DFT results

compound; case; theory; remark; result
Rh(Me-amd)(CO)2 adsorbed on Rh(111) precovered with 1.9 Me-amd per nm²; 1.57 nm² cell, Me-amd: N,N'-dimethylacetamidinate; rev-vdW-DF2; this method missed its lab check on clean surfaces; adsorption energy (negative if bound) -3.35 eV
BHF2 on the (111) surface of platinum; -; RPBE//rev-vdW-DF2; "the same calculation in rev-vdW-DF2 missed its lab check; some starts fell apart, so it may be short-lived"; "adsorption energy (negative if bound) 0.05 eV; formation energy (against HF(g), BH3(g) and H2(g)) -2.67 eV"
Ru(EtCp)2 adsorbed on bare Si0.5Ge0.5(100), with buckled dimers (p(2×2)); coverage 0.82 per nm², intact; RPBE-D3//r2SCAN+rVV10; "the same calculation in r2SCAN+rVV10 missed its lab check; partly dissociated, with a bond stretched by over 18%; one random arrangement of the alloy"; adsorption energy (negative if bound) -1.26 eV
RuCl2(CO)3 on RuAl(100) with Al termination and an Cl precoverage of 3.7 per nm²; surface cell area 1.07 nm²; r2SCAN+rVV10//rev-vdW-DF2; "the same calculation in rev-vdW-DF2 missed its lab check on clean surfaces; the search may have missed a lower arrangement of the layer"; adsorption energy (negative if bound) -4.33 eV
PH3 adsorbed on α-cristobalite SiO2(101) with 4.9 OCH3 per nm²; coverage 0.61 per nm², intact; RPBE-D3//r2SCAN+rVV10; not checked against measurements; adsorption energy (negative if bound) -0.16 eV
iPrOH adsorbed on fluorinated monoclinic HfO2(001), with 7.6 bridging F per nm²; coverage 0.95 per nm², intact; HSE06-D3//r2SCAN+rVV10; "not checked against measurements; one of several forms of this termination; the surface is metastable, as it has a lower form"; adsorption energy (negative if bound) -1.59 eV
O3 adsorbate on Ru(0001) predosed with 1.3 dmbd per square nanometre; 1.59 nm² cell, dmbd: 2,3-dimethylbutadiene; optB88-vdW//rev-vdW-DF2; "the same calculation in rev-vdW-DF2 missed its lab check on clean surfaces; includes a transfer of charge that depends on the cell, and is probably overstated; an adsorbed state may be short-lived; only a state on top of the layer, and a chemisorbed one may have been missed; it may split as it lands"; adsorption energy (negative if bound) -0.88 eV
N(CH3)3 adsorbed on the Al-terminated Ni2Al3(10-11) surface; -; r2SCAN+rVV10//rev-vdW-DF2; the same calculation in rev-vdW-DF2 missed its lab check; "adsorption energy (negative if bound) -1.20 eV; formation energy (against CH4(g), NH3(g) and H2(g)) 1.76 eV"